Computed values

H-decorated S_Si near the interface of a HfO2/SiO2 stack on Si0.75Ge0.25(001) strained to the Si lattice, 2.5 Å below interface 1 on the Si0.75Ge0.25 side, top SiO2/Si0.75Ge0.25(001) interface; DFT (r2SCAN) (remark: one site in one model; includes a wider rearrangement of the stack; not checked against measurements); binding energy (positive if bound) relative to a free H atom (charge +1 before and after): 2.80 eV; binding energy (positive if bound) relative to a free H atom (Fermi level at the VBM of Si0.75Ge0.25): 2.80 eV; binding energy (positive if bound) relative to a free H atom (Fermi level at mid-gap of Si0.75Ge0.25): 2.80 eV
amorphous In-Zn oxide (In:Zn = 1:5), O atom (bonded to 4 Zn; 2.96 Å from the defect) at interstitial H (charge -1; as H on metal; nearest metals Zn at 1.6 Å, Zn at 1.8 Å, Zn at 2.2 Å, Zn at 3.3 Å and Zn at 3.3 Å); LAK on r2SCAN geometries (remark: such values missed their lab check; a learned potential made the glass; usually not the lowest form at this charge; includes a lasting rearrangement of the glass); quadrupole coupling C_Q of ¹⁷O: -3.58 MHz
gallium(III) phosphide (space group F-43m), As substituting for Ga at an undissociated screw dislocation, Burgers vector 1/2⟨110⟩, line along ⟨110⟩, core structure: glide set, reconstructed with a double period, one defect per 15.4 Å of line; HSE06 on r2SCAN geometries (remark: not checked against measurements); transition level above the bulk valence band (0/-1, in the bulk): 2.19 eV
loss of one O atom from adsorbed HCOOH to the Ir(111) surface, leaving CHOH* and O*, at a chlorine precoverage of 7.8 atoms per nm², A = 1.03 nm²; rev-vdW-DF2 (remark: this method missed its lab check on clean surfaces' barriers; the layer rearranges into a higher form than its reference, and a lower one may exist; the search may have missed a lower arrangement of the layer; it binds differently on the clean surface); energy of the transition state less that on the clean surface, both relative to the gas: 1.15 eV
hydroxylated α-cristobalite SiO2(101) (4.9 OH/nm², single silanols), etch step (*O)2SiF2 + HCl(g) + NH3(g) → (*O)SiClF2 + *OH + NH3(g) (HCl breaking the Si-O back bond, with NH3 as the proton's relay; once the site has reacted with 1 HF), in-plane cell area of 1.63 nm²; rev-vdW-DF2//r2SCAN+rVV10 (remark: not checked against measurements); reaction energy (from the separated reactants to the separated products): 0.19 eV; reaction energy (from the separated reactants to the separated products, at the best site found): 0.01 eV; reaction energy (from the separated reactants to the adsorbed products, before desorption): -0.55 eV
α-aluminium oxide (space group R-3c), Si_{Al}-N_{O} complex, charge +1, spin 1/2, about C1 symmetry, nucleus: O with 4 Al at 1.85 to 2.03 Å, 2.72 Å from the atom with the most spin; r2SCAN on HSE06 geometries (remark: in a test radical the isotropic part was over 25% off the all-electron value); isotropic ¹⁷O hyperfine coupling a: -13.9 MHz; axial ¹⁷O hyperfine coupling b (A∥ = a + 2b): -7.28 MHz
CF2/Ge(111):H, with each top-layer Ge bonded to a single H, coverage 0.80 per nm², reacted: CHF2 (with H from the surface, on Ge); rev-vdW-DF2//r2SCAN+rVV10 (remark: not checked against measurements; other products may be lower); reactive adsorption energy from the gas (negative if exothermic): -2.57 eV
Ru(10-10) surface carrying 6.5 adsorbed sulfur atoms per nm², with no termination before adsorption, reaction 1/2 S2(g) → S(surface), cell area 0.92 nm²; r2SCAN+rVV10 (remark: this method missed its lab check; r2SCAN+rVV10's magnetism here may be an artefact); mean reaction energy (from zero up to this coverage): -3.53 eV; mean reaction energy (from 4.4 per nm² up to this coverage): -3.15 eV
bare TiO2(110) in the rutile structure, ordered monolayer of the phosphonic acid C12H11O3P (R-PO(OH)2 → RPO3H* + H*, R = biphenyl-4-yl, H* on a surface anion), packing density 3.49 molecules/nm², 2 per supercell; optB88-vdW on rev-vdW-DF2 geometries (remark: not checked against measurements; sensitive to the slab's thickness; protons moved, so the layer isn't quite the equation's product); reaction energy per molecule (from the uncoated surface and the gas, negative if favourable): -3.40 eV
monolayer WS2, one impact of a neutral 15 eV Ar atom, incident along the normal, aimed at a point 0.1 Å from the highest W atom, on a line that passes 1.77 Å from S at the top and 1.80 Å from S at the top, slab at 0 K, at the moment of the greatest force on the projectile; RPBE on r2SCAN geometries (remark: not checked against measurements; one trajectory, not a mean); potential energy (relative to the slab at rest and the projectile far away): 9.71 eV
c-silicon, S_{Si}-Bi_{Si} complex, ground-state structure at each charge state q; DD-r2SCAN; relaxation volume (charge 0): 12.6 Å³; slope of the formation energy with tensile biaxial strain in the (001) plane (charge 0): -99 meV/%; slope of the formation energy with tensile strain under uniaxial stress along [110] (charge 0, minimum over orientations): -78 meV/%; slope of the formation energy with tensile strain under uniaxial stress along [110] (charge 0, maximum over orientations): -14 meV/%
amorphous In-Ga-Zn oxide (In:Ga:Zn = 2:3:1), O atom (bonded to 3 Ga at 1.87 to 1.95 Å), defect-free, quenched sample 4; DFT (r2SCAN) (remark: such values missed their lab check; a learned potential made the glass); quadrupole coupling C_Q of ¹⁷O: 5.65 MHz; field-gradient asymmetry η: 0.48
TiN(001)/a-SiO2/TiN(001) stack with 1.7 extra O atoms per nm², O on N's site (4.2 Å into the electrode from the electrode's outer plane; nearest its centre are O at 0.0 Å, Ti at 2.2 Å and Ti at 2.2 Å) in a stack; PBEsol on r2SCAN geometries (remark: atoms' shifts narrowly missed their lab check; one small model of the interface); initial-state Ti 2p binding-energy shift caused by the defect (mean over 4 atoms 2.2 Å from the defect's centre, the lower in value of 2 sorts there): 0.07 eV; initial-state Ti 2p binding-energy shift caused by the defect (one atom 2.2 Å from the defect's centre, the higher in value of 2 sorts there): 0.13 eV; initial-state Ti 2p binding-energy shift caused by the defect (one atom 2.3 Å from the defect's centre): -0.04 eV; initial-state N 1s binding-energy shift caused by the defect (mean over 10 atoms 3.0 Å from the defect's centre): 0.04 eV
CH3CC on Al/Rh-terminated RhAl(110) with 15.8 preadsorbed Al atoms/nm², A = 1.01 nm²; rev-vdW-DF2 (remark: this method missed its lab check on clean surfaces; the surface itself rearranges); formation energy (against CH4(g) and H2(g)): 3.81 eV; change in adsorption energy from the clean surface (positive if weaker): 0.36 eV
clean TiN(100) surface, F atom (in F5W; bonded to W, and to Ti of the surface; one of 4 alike) of the adsorbed product of the step WF6 → WF5* + F*, surface coverage 0.86 nm⁻²; r2SCAN on r2SCAN+rVV10 geometries (remark: the program warned about the relaxation's electronic state; the product may have lower forms); Bader charge of F (ground state): -0.72 e; Bader charge of F (with the core hole, counting its charge): -0.03 e; adsorbate's gain of Bader electrons with the core hole (which overstates the charge transfer): 0.62; range of the initial-state F 1s shifts over the like atoms (highest less lowest): 0.09 eV
vitreous TiSi2O6, one triplet O2 molecule, at one cell's bottleneck, in a ring of 3 Ti, 3 Si and 6 O atoms, centred 2.09 Å from the nearest atom of the undisturbed glass, closest contact O to O 2.54 Å; rev-vdW-DF2 on r2SCAN+rVV10 geometries (remark: not checked against measurements; a learned potential made the glass; the search can miss sites where the gas takes an electron or reacts); barrier to permeation (highest point of the easiest path through the glass, relative to the free gas): 0.94 eV; barrier to diffusion (highest point of the easiest path through the glass, relative to the lowest site): 1.21 eV